Calculated properties

Q: What does r²SCAN+rVV10//rev-vdW-DF2 give for H elimination from adsorbed cyclo[CCHCHCHCH] to cyclo[CCCHCHCH]* and H* on the D0₂₃-ZrAl3(110) surface terminated by Al (remark: not checked against measurements)?
A: The reaction energy (each species adsorbed separately) is -0.03 eV.

Q: What does r²SCAN+rVV10 give for the reaction SiCl4 → SiCl3* + Cl* (dissociative adsorption) on clean anatase (101) face of TiO2 (1.16 nm² cell)?
A: The change in the cell's outward dipole (with the products adsorbed, from the surface before the step) is -0.12 e Å.

Task: estimate the DFT (r2SCAN) result for Ge on La's site next to Ge on La's site in hexagonal La2O3 (space group P-3m1) (in its lowest form at each charge) (remark: not checked against measurements).
Answer: relaxation volume (charge 0) -5.5 Å³, slope of the formation energy with tensile biaxial strain in the (001) plane (charge 0) 319 meV/%, slope of the formation energy with tensile strain under uniaxial stress along [100] (charge 0, minimum over orientations) 35 meV/% and slope of the formation energy with tensile strain under uniaxial stress along [100] (charge 0, maximum over orientations) 74 meV/%

Task: estimate the RPBE//r²SCAN+rVV10 result for the etch step *GaCl + HF(g) → *GaCl-F + H (on 1 N) (HF splitting its H-F bond) on GaN(0001) with Cl at three quarters of a monolayer relative to the top Ga layer (at a site where one Ga atom starts bonded to N at 1.94, N at 1.95, N at 1.97, Cl at 2.17 Å, 1.05 nm² cell) (remark: not checked against measurements; a barrierless path may exist; a higher saddle may lie on the way; the polar slab has an unscreened field; the saddle covers only a later part of the step; the saddle covers only part of the step).
Answer: reverse barrier 0.63 eV

Task: estimate the optB88-vdW//rev-vdW-DF2 result for SiH3CH3 adsorbed on Si-terminated C54-TiSi2(111) precovered with 3.9 (Cp) per nm² (1.82 nm² cell) (remark: the same calculation in rev-vdW-DF2 missed its lab check on clean surfaces; the layer has a lower arrangement that the search missed).
Answer: adsorption energy (negative if bound) -0.43 eV

Q: What does HSE06 (relaxed in HSE06) give for F occupying the oxygen site in amorphous 1:1:4 In-Ga-Zn oxide (remark: a learned potential made the glass; not checked against measurements; the sites that gave a value needn't be typical)?
A: The standard deviation over sites of the Fermi level, counted upwards from the conduction band minimum, at which the ion takes two electrons and parts into a neutral O vacancy and a distant ion (charge +1) is 0.20 eV.

Q: What does r²SCAN molecular dynamics give for the recoil ejection of Si from the surface of β-Si3N4 (10-10), starting from the bare surface, with 3 O in place of 2 N at 3.0 per nm² (kick along the outward normal to the Si atom, which has 1 Si-N and 3 Si-O bonds to the surface and lies 1.04 Å below the highest atom, 1.32 nm² cell at 0 K, one trajectory after a recoil of 22.08 eV)?
A: The rise of the Si (at 42.68 fs) is 3.54 Å, the rise of the Si (at 54.22 fs) is 4.05 Å, the rise of the Si (at 67.65 fs) is 4.55 Å and the rise of the Si (at 82.33 fs) is 5.04 Å.

Q: What does rev-vdW-DF2 on r²SCAN+rVV10 geometries give for the reaction Ta-O + CH3OH → Ta-OCH3 + H-O of one molecule with one Ta-O bond in Ta2O5 with an amorphous structure (at one 2.11 Å bond picked as typical, with the attacked Ta bonded to 6 O, and the leaving O to 3 Ta at angles of 104° and 127° to the bond) (remark: barely checked against measurements; a learned potential made the glass; other bonds change too; probably about 0.2 eV too low, to judge by coupled cluster on molecules; the search is unsure in glasses with a metal; the attacked bond doesn't fully break)?
A: The activation barrier (from the molecule's lowest state beside the bond) is 0.69 eV.

Q: What does DFT (r2SCAN) give for an O atom (bonded to 3 In; 1.84 Å from the defect) at an O vacancy holding two H (charge +2; as one H on metal and a hydroxyl; the missing O was bonded to 4 In; nearest metals In at 2.1 Å, In at 2.3 Å, In at 2.3 Å, In at 2.7 Å and Zn at 3.7 Å) in amorphous In-Zn mixed oxide with a molar In-to-Zn ratio of 2:1 (remark: not checked against measurements; a learned potential made the glass; without the cell's charged background, about 0.2 eV higher per unit of positive charge; with the core hole its sign may differ)?
A: The initial-state O 1s binding-energy shift (relative to its element's mean in the defect-free film) is 0.55 eV and the initial-state O 1s binding-energy shift (relative to the same atom without the defect) is 0.37 eV.

Q: What does hybrid DFT (HSE06) give for Ru on the Ti site (Ru_{Ti}) in tetragonal strontium titanium oxide (space group I4/mcm, #140) (charge +2, spin 1, about C1 symmetry, nucleus: O with 1 Ru at 1.91 Å, 1 Ti at 2.09 Å and 3 Sr at 2.75 to 2.79 Å, 1.91 Å from the atom with the most spin) (remark: some of the distortion may be the host's own)?
A: The isotropic ¹⁷O hyperfine coupling a is -5.92 MHz, the axial ¹⁷O hyperfine coupling b (A∥ = a + 2b) is 7.66 MHz, the quadrupole coupling eQVzz/h of ¹⁷O is -5.08 MHz, the field-gradient asymmetry η is 0.02, the net spin on the atom (in its Voronoi cell) is 0.178 electrons and the net s spin on the atom (in its PAW sphere) is 0.003 electrons.

Q: What does DFT (r2SCAN) give for Li on Be's site next to interstitial H in wurtzite BeO (space group P63mc) (in its lowest form at each charge) (remark: the pair may not be bound; not checked against measurements)?
A: The transition level above valence band (0/-2) is 5.49 eV, the pressure coefficient of the transition level's height above the valence band (0/-2) is 18 meV/GPa and the pressure coefficient of the transition level's depth below the conduction band (0/-2) is 32 meV/GPa.

Q: What does rev-vdW-DF2//r²SCAN+rVV10 give for H adsorbed on clean Mo(100), coverage 7.6 nm⁻² (0.79 nm² cell) (remark: r2SCAN+rVV10 missed its lab check on level shifts; r2SCAN+rVV10's magnetism here may be an artefact)?
A: The work function is 4.93 eV and the change in work function from the unmodified surface is 0.57 eV.

Q: What does HSE06-D3(BJ) on r²SCAN+rVV10 geometries give for a bilayer of BiTeBr (Te-Bi-Br from the bottom) midway between AbC AcB and AbC BaC stacking (sites lettered from the bottom, anions in capitals) (remark: not checked against measurements)?
A: The electrostatic potential step (vacuum above minus below) is -1712.1 mV.

Q: What does DFT (r2SCAN) give for Rh on C's site in Si2CN4 (space group Aea2) (remark: the spin is unsure)?
A: The local moment on the Rh atom (charge -4, in its PAW sphere) is 0.47 μB.

Q: What does r²SCAN+rVV10 give for P21/c HfO2 with 9.38% of the cations replaced by Y and 9.38% by V (stress-free, one quasi-random Hf26Y3V3O64 cell)?
A: The effective coordination number of Y is 6.5, the mean bond length of Y is 2.240 Å, the effective coordination number of Hf is 6.5, the mean bond length of Hf is 2.118 Å, the effective coordination number of V is 4.5 and the mean bond length of V is 1.824 Å.

Task: estimate the DFT (r2SCAN) result for an O atom (bonded to 1 In, 1 Ga and 2 Zn; 2.71 Å from the defect) at interstitial H (charge +1; as a hydroxyl; nearest metals Zn at 2.2 Å, In at 2.4 Å, In at 2.6 Å, Ga at 2.6 Å and In at 2.9 Å) in a-In–Ga–Zn–O with cation ratio In:Ga:Zn = 3:1:1 (remark: such values missed their lab check; a learned potential made the glass).
Answer: quadrupole coupling C_Q of ¹⁷O 2.06 MHz and field-gradient asymmetry η 0.35

Task: estimate the DFT (r2SCAN) result for a Ga atom (bonded to 4 O at 1.81 to 1.92 Å) (the higher in coupling of 2 such) in glassy Ga2O3 (defect-free, quenched sample 8) (remark: such values missed their lab check; a learned potential made the glass).
Answer: quadrupole coupling C_Q of ⁷¹Ga 31.2 MHz and field-gradient asymmetry η 0.11

Q: What does hybrid DFT (HSE06) give for H-decorated O vacancy near the interface of amorphous HfO2 on amorphous Al2O3 (0.1 Å into the amorphous Al2O3 from interface 1) (remark: one site in one model; not checked against measurements)?
A: The binding energy (positive if bound) relative to a free H atom (charge 0 before and after) is 2.83 eV, the binding energy (positive if bound) relative to a free H atom (charge -1 before and after) is 3.16 eV and the binding energy (positive if bound) relative to a free H atom (Fermi level at the CBM of amorphous HfO2) is 3.14 eV.

Task: estimate the DFT (r2SCAN) result for Ta on Hf's site near the interface of amorphous HfO2 on amorphous SiO2 (0.1 Å into the amorphous HfO2 from interface 2, at a site bonded to 7 O) (remark: one site in one model; the glass itself may hold the carrier; includes a wider rearrangement of the stack; not converged with the cell's size; the same calculation in HSE06 missed its lab check).
Answer: transition level above valence band of amorphous HfO2 (-1/-3) 3.91 eV

Q: What does DFT (r2SCAN) give for a Ga atom (bonded to 5 O; 3.92 Å from the defect) at an O vacancy (charge 0; the missing O was bonded to 1 In, 2 Ga and 1 Zn; nearest metals Ga at 1.5 Å, Zn at 1.7 Å, Ga at 2.3 Å, In at 2.3 Å and Ga at 3.5 Å) in a-In–Ga–Zn–O with cation ratio In:Ga:Zn = 1:4:1 (remark: such values missed their lab check; a learned potential made the glass)?
A: The quadrupole coupling C_Q of ⁷¹Ga is 15.0 MHz and the field-gradient asymmetry η is 0.26.

Task: estimate the r²SCAN+rVV10 result for a top Cd atom (originally bonded to 7 F) carrying 2 CO on CdF2(111) (1.50 nm² cell) (remark: a state may be metastable).
Answer: Bader charge of the Cd atom 1.42 e, total Bader charge of the ligands 0.10 e, outward displacement of the Cd atom 1.43 Å, length of the Cd atom's shortest bond to the surface 2.10 Å and number of the Cd atom's remaining bonds to the surface 4

Task: estimate the r²SCAN on rescaled PBEsol geometries result for a self-supporting film (orientation (110), thickness 1.84 nm) of nickel (space group Fm-3m, #225) (15 atomic layers, 300 K, current along [1-10]) (remark: not checked against measurements).
Answer: ballistic conductance per width 36.4 G₀/nm, ballistic conductance per cross-sectional area 1.53 ×10¹⁵ S/m², ratio to the bulk's ballistic conductance per area 0.901, ratio to the bulk's conductivity (at the same constant relaxation time) 0.885 and share of the ballistic conductance in the majority spin channel 38 %

Q: What does HSE06 ΔSCF on r²SCAN geometries give for a Ga atom (neighbours O at 1.83, 1.84, 2.06 and 2.30 Å; H at 1.59 Å; nearest metal Zn at 3.00 Å; 1.59 Å from the defect) at an O vacancy holding one H (charge -1; as H on metal; the missing O was bonded to 2 In and 2 Ga; nearest metals Ga at 1.6 Å, In at 2.1 Å, Ga at 2.2 Å, In at 2.8 Å and Zn at 3.4 Å) in a-In–Ga–Zn–O with cation ratio In:Ga:Zn = 3:2:1 (remark: not checked against measurements; a learned potential made the glass; it may ionize in a larger cell; metals trap two of the electrons, and in HSE06 such forms are almost never as stable as charge +1; without the cell's charged background, about 0.2 eV higher per unit of positive charge)?
A: The core-level Ga 2p binding-energy shift (relative to its element's mean in the defect-free film) is -0.51 eV.

Q: What does r²SCAN+rVV10 give for a free-standing ZrO2 slab (parent phase: monoclinic P21/c, orientation: (-111), cation layers: 6) (with 2 H2O taken up on each face, doped with 1 Ti for Zr per 44 Å² cell, dopants in the middle layers) (remark: not checked against measurements)?
A: The mean change on doping in the bond vectors of cation layer 1 (counted from the surface, mean of both faces) is 0.02 Å, the mean change on doping in the bond vectors of cation layer 2 (counted from the surface, mean of both faces) is 0.03 Å and the mean change on doping in the bond vectors of cation layer 3 (counted from the surface, mean of both faces) is 0.07 Å.